Calculated properties

HfZrPd2 in Pmmm by PBEsol+DMFT => largest screened d-shell local moment in the paramagnetic phase 0.016 Bohr magnetons, highest instantaneous on-site magnetic moment of the d electrons 0.817 Bohr magnetons, m*/m_band 1.008
monoclinic VP2 in C2/m, No. 12, under uniaxial strain of -0.8% in the [001] direction by PBEsol+DMFT => largest screened d-shell local moment in the paramagnetic phase 0.090 Bohr magnetons, highest instantaneous on-site magnetic moment of the d electrons 1.786 Bohr magnetons, m*/m_band 1.147
rhombohedral NiBaCl6 in R-3m, No. 166 by PBEsol+DMFT => largest screened d-shell local moment in the paramagnetic phase 0.020 Bohr magnetons, highest instantaneous on-site magnetic moment of the d electrons 1.169 Bohr magnetons
Ni2PtAg3Bi6 in R-3, -0.5% biaxial strain in the (0001) plane by PBEsol+DMFT => largest screened d-shell local moment in the paramagnetic phase 0.043 Bohr magnetons, highest instantaneous on-site magnetic moment of the d electrons 0.955 Bohr magnetons, m*/m_band 1.097
tetragonal Ni3Sb in I4/mmm, No. 139 by PBEsol+DMFT => largest screened d-shell local moment in the paramagnetic phase 0.093 Bohr magnetons, highest instantaneous on-site magnetic moment of the d electrons 0.966 Bohr magnetons, m*/m_band 1.475
orthorhombic Nb2CN in Amm2, No. 38 by PBEsol+DMFT => largest screened d-shell local moment in the paramagnetic phase 0.057 Bohr magnetons, highest instantaneous on-site magnetic moment of the d electrons 1.645 Bohr magnetons, m*/m_band 1.059
α-MoCl3 by PBEsol+DMFT => largest screened d-shell local moment in the paramagnetic phase 2.019 Bohr magnetons, highest instantaneous on-site magnetic moment of the d electrons 2.411 Bohr magnetons
tetragonal MoKCs2BrF5 in I4mm, No. 107, +3% (001) biaxial strain by PBEsol+DMFT => largest screened d-shell local moment in the paramagnetic phase 2.859 Bohr magnetons, highest instantaneous on-site magnetic moment of the d electrons 2.967 Bohr magnetons
tetragonal TiYSi in P4/nmm, No. 129 by PBEsol+DMFT => largest screened d-shell local moment in the paramagnetic phase 0.324 Bohr magnetons, highest instantaneous on-site magnetic moment of the d electrons 1.657 Bohr magnetons, m*/m_band 1.214
orthorhombic Sn3FeCo2 in Cmmm, No. 65 by PBEsol+DMFT (remark: not the ground state) => largest screened d-shell local moment in the paramagnetic phase 1.241 Bohr magnetons, highest instantaneous on-site magnetic moment of the d electrons 1.990 Bohr magnetons, m*/m_band 2.245
MoIr in P4/mmm by PBEsol+DMFT => largest screened d-shell local moment in the paramagnetic phase 0.084 Bohr magnetons, highest instantaneous on-site magnetic moment of the d electrons 1.753 Bohr magnetons, m*/m_band 1.072
cubic PdFe4V in F-43m, No. 216 by PBEsol+DMFT => largest screened d-shell local moment in the paramagnetic phase 1.518 Bohr magnetons, highest instantaneous on-site magnetic moment of the d electrons 2.260 Bohr magnetons, m*/m_band 3.583
La2NiC2 in I4/mmm by PBEsol+DMFT => largest screened d-shell local moment in the paramagnetic phase 0.104 Bohr magnetons, highest instantaneous on-site magnetic moment of the d electrons 0.902 Bohr magnetons, m*/m_band 1.068
orthorhombic TiAg2Se3 in Imm2, No. 44 by PBEsol+DMFT => largest screened d-shell local moment in the paramagnetic phase 0.000 Bohr magnetons, highest instantaneous on-site magnetic moment of the d electrons 1.500 Bohr magnetons
hexagonal Nb3N in P-6m2, No. 187 by PBEsol+DMFT => largest screened d-shell local moment in the paramagnetic phase 0.102 Bohr magnetons, highest instantaneous on-site magnetic moment of the d electrons 1.754 Bohr magnetons, m*/m_band 1.115
PdSi2 in I4/mcm by PBEsol+DMFT => largest screened d-shell local moment in the paramagnetic phase 0.008 Bohr magnetons, highest instantaneous on-site magnetic moment of the d electrons 0.794 Bohr magnetons, m*/m_band 1.010
Pd2Cl5F3 in Cm by PBEsol+DMFT => largest screened d-shell local moment in the paramagnetic phase 0.034 Bohr magnetons, highest instantaneous on-site magnetic moment of the d electrons 1.095 Bohr magnetons
tetragonal AgPdLu2 in P4/mmm, No. 123, under uniaxial strain of +0.5% in the [110] direction by PBEsol+DMFT => largest screened d-shell local moment in the paramagnetic phase 0.019 Bohr magnetons, highest instantaneous on-site magnetic moment of the d electrons 0.763 Bohr magnetons, m*/m_band 1.004
CoFe7 in Fm-3m by PBEsol+DMFT => largest screened d-shell local moment in the paramagnetic phase 0.704 Bohr magnetons, highest instantaneous on-site magnetic moment of the d electrons 1.949 Bohr magnetons, m*/m_band 1.941
rhombohedral GaRuSr2 in R3m, No. 160, +1.5% biaxial strain in (0001), no Poisson relaxation by PBEsol+DMFT => largest screened d-shell local moment in the paramagnetic phase 0.115 Bohr magnetons, highest instantaneous on-site magnetic moment of the d electrons 1.387 Bohr magnetons, m*/m_band 1.096
NbF2Cl2 in P2/c, at 4.5 GPa by PBEsol+DMFT => largest screened d-shell local moment in the paramagnetic phase 0.921 Bohr magnetons, highest instantaneous on-site magnetic moment of the d electrons 1.501 Bohr magnetons
tetragonal V3Te2 in I4/mmm, No. 139 by PBEsol+DMFT => largest screened d-shell local moment in the paramagnetic phase 0.241 Bohr magnetons, highest instantaneous on-site magnetic moment of the d electrons 1.941 Bohr magnetons, m*/m_band 1.307
orthorhombic Co2PtFe3 in Cmmm, No. 65 by PBEsol+DMFT => largest screened d-shell local moment in the paramagnetic phase 2.067 Bohr magnetons, highest instantaneous on-site magnetic moment of the d electrons 2.511 Bohr magnetons
layered RhLiO2 in R-3m, No. 166 by PBEsol+DMFT => largest screened d-shell local moment in the paramagnetic phase 0.030 Bohr magnetons, highest instantaneous on-site magnetic moment of the d electrons 0.987 Bohr magnetons
orthorhombic RhLiF4 in Cmmm, No. 65 by PBEsol+DMFT => largest screened d-shell local moment in the paramagnetic phase 0.000 Bohr magnetons, highest instantaneous on-site magnetic moment of the d electrons 0.786 Bohr magnetons
tetragonal Au2Co4MnMgN2 in I4/mmm, No. 139 by PBEsol+DMFT => largest screened d-shell local moment in the paramagnetic phase 3.385 Bohr magnetons, highest instantaneous on-site magnetic moment of the d electrons 3.575 Bohr magnetons
tetragonal PdCoZr4 in P4/mmm, No. 123, with the lattice vectors of Ti4CoPd by PBEsol+DMFT => largest screened d-shell local moment in the paramagnetic phase 0.249 Bohr magnetons, highest instantaneous on-site magnetic moment of the d electrons 1.417 Bohr magnetons, m*/m_band 1.134
cubic SnAgPd2 in Fm-3m, No. 225 by PBEsol+DMFT => largest screened d-shell local moment in the paramagnetic phase 0.012 Bohr magnetons, highest instantaneous on-site magnetic moment of the d electrons 0.654 Bohr magnetons, m*/m_band 1.016
trigonal Co3Fe2Si in P-3m1, No. 164 by PBEsol+DMFT => largest screened d-shell local moment in the paramagnetic phase 2.521 Bohr magnetons, highest instantaneous on-site magnetic moment of the d electrons 2.739 Bohr magnetons
rhombohedral MnSiO3 in R-3, No. 148 by PBEsol+DMFT => largest screened d-shell local moment in the paramagnetic phase 4.844 Bohr magnetons, highest instantaneous on-site magnetic moment of the d electrons 4.859 Bohr magnetons
monoclinic MoSbAs in C2/m, No. 12 by PBEsol+DMFT => largest screened d-shell local moment in the paramagnetic phase 0.121 Bohr magnetons, highest instantaneous on-site magnetic moment of the d electrons 1.775 Bohr magnetons, m*/m_band 1.114
orthorhombic MoZr2 in Fmmm, No. 69 by PBEsol+DMFT => largest screened d-shell local moment in the paramagnetic phase 0.203 Bohr magnetons, highest instantaneous on-site magnetic moment of the d electrons 1.753 Bohr magnetons, m*/m_band 1.061